First-principles data

Q: What does rev-vdW-DF2 give for N2O* → NO* + N* on Ru(0001) precovered with 9.8 O/nm² (supercell area of 1.02 nm²) (remark: this method missed its lab check on clean surfaces' barriers; the barrier may be too high, as the path starts above the reactants' lowest state)?
A: The forward barrier E_a,fwd, referenced to the adsorbed reactant is 0.88 eV, the reverse activation energy relative to the separately adsorbed products is 1.82 eV, the transition-state energy relative to the gas-phase reactant is 0.17 eV and the transition-state destabilisation relative to the clean surface, both energies referenced to the gas (positive = less stable) is 1.34 eV.

Q: What does rev-vdW-DF2 give for solid C8H18Ge2 (SMILES [CH3][Ge]([CH3])([CH3])[C]#[C][Ge]([CH3])([CH3])[CH3]) (hypothetical molecular crystal built by substitution into the Si analogue's structure, P21/c, 2 f.u. per primitive cell) (remark: this method missed its lab check on differences between like compounds; melting and decomposition are ignored; a very soft mode may overstate the entropy and pressure; this functional's sublimation energies depend on the pseudopotentials)?
A: The decimal logarithm of the saturated vapour pressure in Pa at 0 °C is 1.7.